Computed values

compound; system; method; remark; result
amorphous HfO2 with 6.7 OH per nm²; "reaction O-H* + HfCl4 → O-HfCl3* + HCl at a full inhibitor layer of pivalic acid (bound by tBuCOOH + OH* → C5H9O2* + H2O; 3.3 per nm²), 1.19 nm² cell"; rev-vdW-DF2//r2SCAN+rVV10; "not checked against measurements; one patch of a glass that a learned potential made; the inhibitors move aside, over an unknown barrier"; "reaction energy from the separated reactants to the adsorbed products -0.65 eV; reaction energy from the separated reactants to the separated products 0.02 eV"
clean (100) surface of TiN; "reaction CHO2* + H2 → HCOOH + H* at a full inhibitor layer of HCOOH (bound by HCOOH → CHO2* + ½ H2; 5.6 per nm²), 1.78 nm² of surface per supercell"; RPBE//r2SCAN+rVV10; r2SCAN+rVV10 missed its lab check on layers' densities and losses; "reaction energy from the separated reactants to the adsorbed products 1.73 eV; reaction energy from the separated reactants to the separated products 1.97 eV; energy of desorption of the volatile product 0.24 eV"
Cu(111) (clean surface); "reaction [C6H6N]* + Hf(MeCp)2Me2 → Me* + [C6H6N]Hf(MeCp)2Me (Hf(MeCp)2Me2 = dimethylbis(methylcyclopentadienyl)hafnium) at a full inhibitor layer of aniline (bound by aniline → C6H6N* + ½ H2; 5.4 per nm²), less one molecule per cell,, 1.48 nm² of surface per supercell"; r2SCAN+rVV10; "not checked against measurements; a surface atom is drawn up, over an unknown barrier"; "reaction energy from the separated reactants to the adsorbed products 1.40 eV; reaction energy from the separated reactants to the separated products 2.50 eV"
OH-terminated a-MoO3 (4.1 OH/nm²) as a model for molybdenum native oxide; "reaction O-H* + Ru(EtCp)2 → O-Ru(EtCp)* + EtCpH (Ru(EtCp)2 = bis(ethylcyclopentadienyl)ruthenium) at a full inhibitor layer of (dimethylamino)trimethylsilane (bound by SiMe3(NMe2) + H* → SiC3H9* + C2H7N; 2.7 per nm²), less one molecule per cell,, 1.46 nm² of surface per supercell"; r2SCAN+rVV10; "not checked against measurements; one patch of a glass that a learned potential made"; "reaction energy from the separated reactants to the adsorbed products -0.15 eV; reaction energy from the separated reactants to the separated products 1.39 eV"
bare Ru(0001); "reaction Co(CO)3(NO) → Co(CO)2(NO)* + CO* at a full inhibitor layer of (dimethylamino)trimethylsilane (bound by SiMe3(NMe2) → SiC5H14N* + ½ H2; 1.9 per nm²), less one molecule per cell,, 1.57 nm² cell"; optB88-vdW//r2SCAN+rVV10; not checked against measurements; reaction energy from the separated reactants to the adsorbed products -3.76 eV
a-SiO2 (4.1 OH/nm²); "reaction O-[C10H23Si]* + Hf(NMe2)4 → O-Hf(NMe2)3* + [C10H23Si]NMe2 (Hf(NMe2)4 = tetrakis(dimethylamido)hafnium) at a full inhibitor layer of (dimethylamino)dimethyl(octyl)silane (bound by SiMe2(nOct)(NMe2) + H* → SiC10H23* + C2H7N; 2.8 per nm²), less one molecule per cell,, 1.45 nm² of surface per supercell"; ωB97M-V//r2SCAN+rVV10; "not checked against measurements; one patch of a glass that a learned potential made; other bonds change too; the reference layer relaxed to a lower form; the slab has a lower form"; reaction energy from the separated reactants to the adsorbed products -1.00 eV